First-principles data

Ba4BiOTe (Cmcm) by r2SCAN+rVV10 → interband ε2 at 3 eV 6.1, interband ε2 at 5 eV 6.0
BaAg3In2 (P6/mmm) by r²SCAN → interband ε2 at 3 eV 5.9, interband ε2 at 5 eV 4.0
Mg2Ni2In (Immm) by r²SCAN → interband ε2 at 0.5 eV 83, interband ε2 at 0.75 eV 23, interband ε2 at 1 eV 16, interband ε2 at 1.25 eV 18, interband ε2 at 1.5 eV 17, interband ε2 at 2 eV 15
Fe3GaN (R-3m) by r²SCAN → interband ε2 at 0.5 eV 56, interband ε2 at 0.75 eV 48, interband ε2 at 1 eV 31, interband ε2 at 1.25 eV 25, interband ε2 at 1.5 eV 21, interband ε2 at 2 eV 17
Ba3Nb4O12 (Im-3m) by r²SCAN → interband ε2 at 3 eV 0.02, interband ε2 at 5 eV 4.9
Hf4SnC2P (P-6m2) by r²SCAN → interband ε2 at 3 eV 11, interband ε2 at 5 eV 11
LaAu2Al (Pnma) by r²SCAN → interband ε2 at 0.5 eV 54, interband ε2 at 0.75 eV 47, interband ε2 at 1 eV 41, interband ε2 at 1.25 eV 41, interband ε2 at 1.5 eV 32, interband ε2 at 2 eV 19
Ba2CuGa2 (C2/m) by r²SCAN → interband ε2 at 0.5 eV 60, interband ε2 at 0.75 eV 37, interband ε2 at 1 eV 27, interband ε2 at 1.25 eV 21, interband ε2 at 1.5 eV 17, interband ε2 at 2 eV 13
AgAu4 (C2/m) by r²SCAN → interband ε2 at 3 eV 7.0, interband ε2 at 5 eV 4.4
La4YTe5 (I4/mmm) by r2SCAN+rVV10 → interband ε2 at 3 eV 2.1, interband ε2 at 5 eV 9.5
Sc3IrCu2Al3 (P-62m) by r²SCAN → interband ε2 at 3 eV 10, interband ε2 at 5 eV 9.5
CaNiIrGe2 (I-4m2) by r²SCAN → interband ε2 at 3 eV 12, interband ε2 at 5 eV 5.9